First-principles data

When Zn2TiTe4 [P2] is calculated with r2SCAN+rVV10, the density ρ is 5.92 g/cc, the energy relative to the most stable decomposition products is 57 meV atom⁻¹, the atomization energy per atom is 3.22 eV/atom and the total density of states (TDOS) at E_F is 0.16 per eV per atom.